Ni segregated at the Σ9 (114)[11̄0] symmetric tilt grain boundary in bcc Mo, most compressed Mo substitutional site, solute coverage 1/0.84 nm⁻²; DFT-r2SCAN (remark: this method missed its lab check); segregation energy from a substitutional site in bulk Mo (negative if bound): -1.51 eV